Calculated properties

[r2SCAN meta-GGA] AuGeP (space group C2) (remark: signs depend on the cell's orientation): piezoelectric stress coefficient (e34) = 0.15 C/m², piezoelectric stress coefficient (e36) = -0.13 C/m²